1. trigonal HfVAlC [P3m1], ordering with P3m1 symmetry, 50% of pairs unlike: LDA (VWN) (remark: doubtful: it includes the strain energy of another functional's geometry) ΔE relative to the P3̄m1 ordered structure (0% unlike pairs) -1.618 meV/atom